Formula  Case  Theory  Remark  Bader atomic charge Q of the attacked lanthanum centre [e]  Atoms-in-molecules (AIM) net charge of the leaving oxygen [e]  Bader charge on the attacking H atom of the molecule [e]  Bader charge q(H) of the transferred atom [e]
LaAlO3 in the amorphous state  reaction La-O + H2 → La-H + H-O of one molecule with one La-O bond, at one 2.79 Å bond picked for a low transition state, with the attacked La bonded to 6 O, and the leaving O to 4 La at angles of 87°, 127° and 130° to the bond, at the transition state  r2SCAN+rVV10  a learned potential made the glass; the attacked bond doesn't fully break  2.11  -1.32  -0.41  0.29